Computed values

rhombohedral CuRh4Sc3 (R-3m), (10-10) face, thickness t = 5.1 Å by r²SCAN → E_vac − EF 3.8 eV
monoclinic ordered Hf0.4Zr0.6C (C2/m), O(C) (next to 4 Hf and 2 Zr), 1 in every 15 substituted by r²SCAN (remark: doubtful) → substitutional energy -4.4 eV